{"compound": "Ce4U3O12", "space_group": "P-3m1", "method": "r2SCAN+U", "average volume per atom [Å³ per atom]": 14.8}
{"compound": "Co3MnF12", "space_group": "P-1", "method": "r2SCAN+U", "average volume per atom [Å³ per atom]": 12.0}
{"compound": "BaRu2O4", "space_group": "P2_1/m", "system": "no spin", "method": "DFT (r2SCAN)", "average volume per atom [Å³ per atom]": 14.0}
{"compound": "Be2(BH4)F3", "space_group": "P2_1/c", "method": "r2SCAN+rVV10", "average volume per atom [Å³ per atom]": 9.8}